{"formula": "cubic BaSrZrSnO6", "sg": "F-43m", "xc": "MACE-MPA-0 (machine-learned potential)", "average volume per atom [Å³ per atom]": 14.6}